First-principles data

OsHCl6 (space group C2/m) / HSE06+D3 / net magnetic moment μ: 0.4 μB per atom
AlGaN2Ti4 (space group P-6m2), neutral V_Ti (site 1 of 2), 32-atom cell, from the pure elements / r2SCAN+rVV10 (remark: doubtful: it includes the strain energy of another functional's geometry) / E_f: 3.7 eV
Ba3CaFe2O9 (space group P-3m1), Ga_Fe, 1 in 6 / DFT-r2SCAN / total spin moment per cell: 1 μ_B / largest atomic spin magnetic moment: 2.368 μ_B
BrCuO2, thin (11-20)-oriented layer, about 9 Å thick (on the ordered crystal's own axes) / DFT-HSE06 / net magnetic moment μ: 0.3 μB per atom
BiNO5Sr (space group P1), As_Bi, 1 in 4 / PBEsol+D3(BJ) (remark: doubtful: it includes the strain energy of another functional's geometry) / substitution energy E_sub: 0.4 eV
Li3NbO4 (space group I4/mmm) / DFT-HSE06 / a-axis lattice constant: 4.088 Å / unit-cell parameter c: 8.525 Å / crystallographic density D_x: 4.144 g cm⁻³ / mean nearest-neighbour distance: 1.991 Å / closest atom–atom distance: 1.895 Å
BrCl2INb (space group Immm), S_Cl, 1 in 12 / r2SCAN+D3(BJ) / a-axis lattice constant: 7.426 Å / b-axis length: 8.163 Å / unit-cell parameter c: 9.553 Å / mean distance between the dopant and the closest atom: 2.159 Å / per-atom volume change ΔV/V_0: 0.373 %
TiVGe (space group I4/mmm), (001) surface, 6.9 Å film / DFT-PBEsol / WF: 3.6 eV